First-principles data

When TiPdAl in P63/mmc, no. 194 is calculated with OFR2, the volume is 15.0 Å³ per atom.
We ran DFT (r2SCAN) on MnCo2Pd in P4mm, no. 99 (remark: doubtful: it relaxed to a cell whose proportions differ from the given one's by over 8%) and found that its bulk modulus is 155 GPa.
We ran DFT (r2SCAN) on VW in Pm-3m, no. 221 and found that its phonon-limited resistivity at 300 K is 7.9 μΩ cm.
We ran DFT-PBEsol on TaCu in Pnma, no. 62 (remark: without LO-TO splitting) and found that its highest zone-center phonon is 231 cm⁻¹.
When AlSBr in Pmn21, no. 31 is calculated with optB88-vdW, the volume is 25.6 Å³ per atom.
When Y2LuAlO6 in R-3 (+1% biaxial strain in the (10-10) plane) is calculated with hybrid DFT (HSE06), the calculated band gap is 5.83 eV.
When CaGaInS4 in P4/nbm is calculated with DFT-PBEsol, the elastic Debye temperature is 276.6 K.
When hexagonal Sb2Te in P-3m1 (-0.75% biaxial strain in the (10-10) plane) is calculated with LDA+SOC, the density of states within about 0.2 eV of the Fermi level is 0.077 states/eV per atom.
We ran PET-OMat-S (machine-learned potential) on Nb2InC in R3m, no. 160 (remark: without LO-TO splitting) and found that its highest zone-center phonon is 620 cm⁻¹.
We ran DFT (r2SCAN) on ordered PbSe0.5Te0.5 in Pmm2, no. 25 and found that its formation energy is -0.57 eV per atom.
When Ti4AsSiN2 in P-6m2 is calculated with DFT (r2SCAN), the formation energy is -1.35 eV per atom.
We ran DFT (r2SCAN) on Ag2CdZn3Al2S8 in P1 and found that its density is 4.105 g/cm³, its mean distance to the nearest neighbour is 2.322 Å, its lattice constant a is 6.412 Å, its lattice constant b is 6.672 Å, its lattice constant c is 7.892 Å and its mean distance from Al to its 4 nearest neighbours is 2.259 Å.
We ran DFT (r2SCAN) on Al2In2PAsSb2 in Fmm2 (+1% uniaxial strain along [100]) and found that its energy relative to the unstrained cell is 0.745 meV/atom and its uniaxial stress, positive in tension is 0.848 GPa.
We ran DFT (r2SCAN) on ZrTa3Ga2 in Fmm2, no. 42 and found that its formation energy is -0.35 eV per atom.
We ran DFT (r2SCAN) on ScSnO2 in R-3m, no. 166 (lattice fixed to that of InSnO2) and found that its calculated band gap is 0.00 eV.
We ran TM on ordered Mg0.25Zn0.75S in C2/m, no. 12 (remark: doubtful: it includes the strain energy of another functional's geometry) and found that its formation energy is -0.81 eV per atom.
When Ca2RhAl3 in R-3m, no. 166 is calculated with MACE-MPA-0 (machine-learned potential), the volume is 19.9 Å³ per atom.
We ran DFT-PBEsol on ordered InP0.8As0.2 in I-4m2, no. 119 and found that its electron effective mass is 0.03 electron masses.
When GaSb3As4 in P-3m1, no. 164 is calculated with DFT-PBEsol, the lowest optical phonon at the zone centre (negative if imaginary) is -83.75 cm⁻¹.
We ran DFT (r2SCAN) on MgGa2Se2Te2 in C2, no. 5 (remark: without LO-TO splitting) and found that its highest zone-center phonon is 268 cm⁻¹.
We ran HSE06+D3 on Se2S in C2 (+1% biaxial strain in the (010) plane, other dimensions held) and found that its lowest optical phonon at the zone centre (negative if imaginary) is 81.99 cm⁻¹.
When Ge2P3N in P21, no. 4 is calculated with optB88-vdW (remark: doubtful: the cell and its end members may not have kept one structure), the energy of mixing from GeN2 and GeP2 in the Pa-3 structure is 85.05 meV/atom.
We ran PET-MAD-S 1.6+D3(BJ) (machine-learned potential) on AlTe in R3m, no. 160 (at 4 GPa) and found that its mean lattice thermal conductivity at 300 K is 12.27 W/(m K), its lattice thermal conductivity across the c axis at 300 K is 15.80 W/(m K), its lattice thermal conductivity along the c axis at 300 K is 5.222 W/(m K) and its mean lattice thermal conductivity at 300 K with a single isotope of each element is 13.44 W/(m K).
When Sr6SSe3Te2 in C2/m, no. 12 is calculated with PET-OMAD-S+D3(BJ) (machine-learned potential), the volume is 29.9 Å³ per atom.